Simulation summary

We ran OFR2 on Fe$_3$Si$_2$ [R-3m] and found that its density of states within about 0.2 eV of the Fermi energy is 0.538 states/eV per atom, its spin polarization near the Fermi level is -67.10 % and its highest spin magnetic moment among all atomic sites is 1.702 Bohr magnetons.
When Ca$_6$Zn$_2$N [Fm-3m] is calculated with BEEF-vdW, the formation energy from the elements is -0.4 eV atom⁻¹.
When HgSn2Se3 [I4/mmm] is calculated with DFT (PBEsol) (remark: without LO-TO splitting), the ω$_{max}$(Γ) is 126 cm⁻¹.
We ran DFT (PBEsol) on cesium tellurate (Cs$_2$TeO$_4$) [I4/mmm] and found that its lowest optical phonon frequency at Γ (imaginary shown as negative) is 76.05 cm⁻¹, its mean electronic dielectric constant ε$_∞$ is 4.211 and its n$_∞$ (orientational average) is 2.052.
When FeCo$_5$Ga$_2$ [I4/mmm] (+2% uniaxial strain along [100], other dimensions held) is calculated with DFT (PBEsol), the average nearest-neighbor distance is 2.433 angstrom, the shortest Co–neighbor distance in the first coordination shell is 2.417 angstrom and the longest center-to-vertex distance in the Co coordination polyhedron is 2.946 angstrom.
When Sr$_2$Pt$_4$AgSb$_3$ [P-4m2] is calculated with DFT (PBEsol) (remark: doubtful), the density of states within about 0.2 eV of the Fermi energy is 0.391 states/eV per atom.
We ran HSE06 hybrid DFT on lead iron tantalate (Pb$_2$FeTaO$_6$) [Pmm2] (+2% uniaxial strain along [001]) (remark: not the ground state) and found that its net spin moment is 0.5 μ_B/atom.
When ScAsSb [P4/nmm] is calculated with r2SCAN meta-GGA (remark: without LO-TO splitting), the ω$_{max}$(Γ) is 204 cm⁻¹.
We ran PBE0 on lanthanum stannate pyrochlore (+1.5% shear strain between [001] and [110]) and found that its calculated min. direct gap is 5.193 eV. Experimentally, unstrained La2Sn2O7 (cubic, Fd-3m) has an optical gap of 3.93 eV (hydrothermal powder, 13 nm crystallites, from absorption edge, UV-vis diffuse reflectance).
When Rb3NbSe2Te2 [Fmm2] is calculated with PET-OMat-S (machine-learned potential), the V/N is 42 A^3/atom.
When Fe$_3$Co$_4$Ga$_2$ [P-3m1] is calculated with DFT-LDA, the net spin moment is 1.4 μ_B/atom.
We ran DFT (PBEsol) on ErAgTe$_2$ [P-42$_1$m] (at 4 GPa) and found that its V/N is 26 A^3/atom.
We ran r²SCAN+D3(BJ) on 2H-niobium disulfide (-0.75% uniaxial strain along [1-100]) and found that its V/N is 19 A^3/atom.
When MnHgI$_2$ [C2/m] is calculated with DFT (PBEsol), the V/N is 33 A^3/atom.
When ordered CdS$_{0.2}$Se$_{0.2}$Te$_{0.6}$ [R3m] (R3m atomic arrangement with 21% mixed pairs) is calculated with SevenNet-l3i5 (machine-learned potential), the V/N is 33 A^3/atom.
When Nb$_2$Re$_2$S$_5$Te$_3$ [P3m1] (+2% biaxial strain in the (0001) plane) is calculated with r²SCAN+D3(BJ), the V/N is 21 A^3/atom.
When Lu$_3$CuSiSe$_7$ [P6$_3$] is calculated with PET-MAD-S 1.6+D3(BJ) (machine-learned potential), the lowest optical phonon frequency at Γ (imaginary shown as negative) is 28.34 cm⁻¹.
When Li$_2$CdGeSe$_3$Te [Cm] is calculated with DFT-LDA, the calculated electronic band gap is 0.9 eV.
We ran AM05 on ZrPtPb [F-43m] and found that its harmonic mean of the directional hole effective masses is 0.380 mₑ, its arithmetic mean of the Voigt and Reuss shear moduli is 54.93 GPa, its modulus of elasticity (Hill average) is 144.4 GPa, its C$_{11}$ is 197.6 GPa and its C$_{12}$ is 96.20 GPa.
When Sr2CdSb2 [Cmc21] (on the lattice of Ba2CdSb2) is calculated with HSE12s, the calculated min. direct gap is 0.965 eV.
We ran r2SCAN meta-GGA on In2BSbAs2 [Imm2] (-1% uniaxial strain along [100]) and found that its density of states within about 0.2 eV of the Fermi energy is 0.113 states/eV per atom, its strain energy per atom is 0.729 meV/atom and its σ (uniaxial, tension positive) is -0.826 GPa.
We ran BEEF-vdW on NiZn$_7$ [Fm-3m] and found that its V/N is 14 A^3/atom.
We ran rev-vdW-DF2 on In5Ga3Se8 [P3m1] (+1% uniaxial strain along [11-20]) and found that its V/N is 28 A^3/atom.
We ran DFT (PBEsol) on CsIBr$_6$ [P-1] and found that its calculated min. direct gap is 1.779 eV.
When CoPtMn$_2$ [I-4m2] is calculated with PET-OMat-S (machine-learned potential), the C$_{44}$ is 90.44 GPa and the Poisson's ratio (Hill) is 0.291.
When Ta$_3$Zn [Pm-3n] (on the lattice of Ta3Au) is calculated with DFT (PBEsol) (remark: doubtful), the density of states within about 0.2 eV of the Fermi energy is 1.359 states/eV per atom.
We ran EAM (force field) on Au$_2$Cu$_3$ [I4/mmm] and found that its V/N is 14 A^3/atom.
When CaCoF$_6$ [R-3m] is calculated with PBEsol+SOC, the density of states within about 0.2 eV of the Fermi energy is 0.650 states/eV per atom, the highest spin magnetic moment among all atomic sites is 0.725 Bohr magnetons and the magnitude of the largest atomic orbital magnetic moment is 0.197 Bohr magnetons.
We ran RPA@r²SCAN on Ti$_3$Ru$_4$Sb [R-3m] and found that its formation energy from the elements is -0.7 eV atom⁻¹.
We ran PET-MAD-S 1.6 (machine-learned potential) on Mg4S2SeTe [P3m1] and found that its C$_{44}$ is 16.48 GPa, its Poisson's ratio (Hill) is 0.333, its polycrystalline longitudinal sound velocity is 4.966 km s⁻¹, its shear sound speed (polycrystalline) is 2.487 km s⁻¹ and its Debye temperature derived from elastic moduli is 280.0 K.
We ran HSE12s on TaCoNiPt [F-43m] and found that its lowest optical phonon frequency at Γ (imaginary shown as negative) is 119.8 cm⁻¹.
When InBiSb$_2$S$_3$Te$_3$ [Pm] is calculated with r²SCAN+D3(BJ), the strong-absorption edge at α = 10 × 10⁴ cm⁻¹ is 1.261 eV, the R at 589 nm is 54.12 %, the refractive index at 589 nm is 4.960, the k (589 nm) is 2.779, the refractive index at 193 nm is 1.172 and the k (193 nm) is 1.549.